First-principles data

- LiCdTi2Al2Ga2 [Fmm2]: HSE computed energy gap 0.00 eV
- TiZnIn2 [P4/mmm], substitutional gallium impurity at the zinc site, 1-in-8 replacement: GGA-PBEsol DOS within ~0.4 eV of EF 0.443 states/eV per atom
- TaW6 [I4/mmm]: r²SCAN DOS within ~0.2 eV of EF 0.323 states/eV per atom
- (100) TaNiGe surface [Pnma], 12.4-Å-thick slab: GGA-PBEsol surface formation energy 2.93 J/m2
- CrMoAs2 [Pmc2_1]: GGA-PBEsol unit cell dimension a 3.264 angstrom, length of lattice vector b 6.238 angstrom, lattice constant c 5.784 angstrom, crystal density 8.397 g/cm^3, mean NN distance 2.435 angstrom, minimum distance between any two atoms 2.393 angstrom
- Ta2WMoSe8 [P3m1]: HISS DOS within ~0.4 eV of EF 0.281 states/eV per atom
- (100) alpha-Sr2VO4 surface [I4/mmm], 3.8-Å-thick slab: r²SCAN+rVV10 (remark: doubtful: it includes the strain energy of another functional's geometry) surface formation energy 1.18 J/m2
- Ti4Ir3 [P-1]: optB88-vdW DOS within ~0.4 eV of EF 0.870 states/eV per atom
- Mg2B [P-3m1]: PET-MAD-S 1.6 (machine-learned potential) E_f -0.09 eV atom⁻¹
- Cs4RhO4 [C2/m]: r²SCAN+D3(BJ)-ATM max. atomic spin moment ms 1.464 μ_B
- (010) CaCoTeO5 surface [C2/c], 9.2-Å-thick slab: HSE surface formation energy 1.71 J/m2
- BiSb5Se3Te6 [P3m1], neutral selenium interstitial, 45-atom supercell: r²SCAN+D3(BJ) computed largest eigenvalue gap in the neighborhood of the Fermi level 0.309 eV, computed energy gap between occupied and unoccupied states 0.309 eV
- (11-20) WTiSi2C4 surface [P3m1], 4.7-Å-thick slab: N12 (remark: doubtful: it includes the strain energy of another functional's geometry) surface formation energy 2.07 J/m2
- PdAuSnBi [P3m1]: PET-MAD-S 1.6 (machine-learned potential) cell volume per atom 23.0 Å³ per atom
- HfTiVSe6, nanosheet: r²SCAN vacuum work function 5.83 eV
- TiTa2Nb6 [C2/m], (001) surface, 20.1 Å film: HSE DOS within ~0.2 eV of EF 1.074 states/eV per atom
- Cs3Bi3S3Te2Se [Cm]: r²SCAN elastic-constant Debye temperature TD 175.3 K
- (101) Ta3Al2 surface [P4/mbm], 10.8-Å-thick slab: vdW-DF3-opt2 (remark: doubtful: it includes the strain energy of another functional's geometry) surface formation energy 2.76 J/m2
- (100) NbNiSi2 surface [P4/nmm], 7.1-Å-thick slab: TM vacuum work function 4.64 eV
- (100) CsGaH4 surface [Pnma], 9.9-Å-thick slab: HSE (remark: doubtful: the cells may differ in a second way, such as a distortion that only some of them made, so their differences needn't come from the stated change) surface formation energy 0.11 J/m2
- CuCoNiS4 [Imma], neutral sulfur vacancy (next to 2 Co, 1 Cu and 1 Ni), 28-atom supercell: HSE DOS within ~0.4 eV of EF 0.153 states/eV per atom
- BaCaSb [P4/nmm], (101) surface, 12.9 Å film: GGA-PBEsol DOS within ~0.2 eV of EF 1.052 states/eV per atom
- BaSr2MoN4 [Pmn2_1]: r²SCAN unit cell dimension a 8.163 angstrom, length of lattice vector b 6.760 angstrom, lattice constant c 5.871 angstrom
- La2PTe [R3m], (11-20) surface, 8.5 Å film: HSE vacuum work function 2.74 eV